PBEsol predicts that tetragonal PbGe3 (space group I-42d) has a volume of 26.8 Å³/atom.

r²SCAN predicts that monoclinic In3Pt7 (space group C2/m) has a volume of 16.6 Å³/atom.

PET-MAD-S 1.6 (machine-learned potential) gives tetragonal TiMgLi2S4 (space group I-4) a volume of 21.5 Å³/atom.

PET-OMat-S (machine-learned potential) gives cubic MgLi3 (space group Fm-3m) a volume of 20.1 Å³/atom.

rMS-RPBEl predicts that trigonal WSi4C5 (space group P3m1) has a volume of 11.0 Å³/atom.

EAM (force field) predicts that Co2Cu7 (space group P-31m) has a volume of 11.7 Å³/atom.

WC predicts that tetragonal PtTiSr2O6 (space group I4/m) has a volume of 12.0 Å³/atom.

LDA gives tetragonal GeTe2 (space group I4/mcm) a volume of 27.1 Å³/atom.